DFT results

amorphous SiO₂ surface with an OH density of 4.1 nm⁻², reaction O-H* + InMe3 → O-InMe2* + CH4 (InMe3 = trimethylindium) at a full inhibitor layer of (dimethylamino)trimethylsilane (bound by SiMe3(NMe2) + H* → SiC3H9* + C2H7N; 2.8 per nm²), 1.45 nm² supercell; optB88-vdW//r²SCAN+rVV10 (remark: not checked against measurements; one patch of a glass that a learned potential made; the slab has a lower form); E_TS − E(separated reactants): 0.64 eV; energy barrier with respect to the adsorbed state: 1.37 eV; ΔE_TS, inhibited minus uninhibited surface, each at its best site: 1.31 eV; energy change of reaction from isolated reactants to adsorbed products: -0.80 eV; overall reaction energy, separated reactants to separated products: -1.11 eV
bare W(110) surface, reaction HfCl4 → HfCl3* + Cl* at a full inhibitor layer of hexanethiol (bound by HexSH → C6H13S* + ½ H2; 6.1 per nm²), 1.48 nm² supercell; r²SCAN+rVV10 (remark: not checked against measurements; a higher saddle may lie on the way; the inhibitors move aside, over an unknown barrier; the top may be a constrained point on the way into the layer); E_TS − E(separated reactants): 1.63 eV; ΔE_TS, inhibited minus uninhibited surface, each at its best site: 4.65 eV
a-Si₃N₄ with an areal density of 4.3 per nm² for NH₂ and 4.3 per nm² for NH, reaction [C11H19O2]* + RuO4 → [C11H19O2]O2RuO2* at a full inhibitor layer of 2,2,6,6-tetramethyl-3,5-heptanedione (enol) (bound by Hthd + NH2* → C11H19O2* + NH3; 1.7 per nm²), less one molecule per cell,, 1.16 nm² supercell; rev-vdW-DF2//r²SCAN+rVV10 (remark: not checked against measurements; its edge-sharing tetrahedra may be unusually reactive; one patch of a glass that a learned potential made; the reference layer relaxed to a lower form; the slab has a lower form); E_TS − E(separated reactants): -0.21 eV; energy barrier with respect to the adsorbed state: 0.45 eV; energy change of reaction from isolated reactants to adsorbed products: -1.14 eV
bare Ru(0001), reaction Hf(MeCp)2Me(OMe) → C14H19HfO* + H* (by C-H scission; Hf(MeCp)2Me(OMe) = methoxo(methyl)bis(methylcyclopentadienyl)hafnium) at a full inhibitor layer of trimethoxy(propyl)silane (bound by Si(nPr)(OMe)3 → SiC6H15O3* + ½ H2; 1.9 per nm²), 1.57 nm² cell; rev-vdW-DF2//r²SCAN+rVV10 (remark: not checked against measurements); E_TS − E(separated reactants): 1.60 eV; energy barrier with respect to the adsorbed state: 2.27 eV; ΔE_TS, inhibited minus uninhibited surface, each at its best site: 3.33 eV